YZnSn2 (P4/nmm, tetragonal)
functional: PBEsol + SOC
superconducting gap: 0.20 meV
gap spread: 45 %
London penetration depth: 52 nm
coherence length: 460 nm
Sommerfeld coefficient with phonon enhancement: 6.3 mJ/(K² mol of formula units)
states of both spins at Fermi level: 0.40 per eV per atom

MgCu4In (F-43m, cubic)
functional: r²SCAN
superconducting gap: 0.020 meV
London penetration depth: 34 nm
coherence length: 5900 nm
Sommerfeld coefficient with phonon enhancement: 8.5 mJ/(K² mol of formula units)
states of both spins at Fermi level: 0.44 per eV per atom
plasma energy: 6.9 eV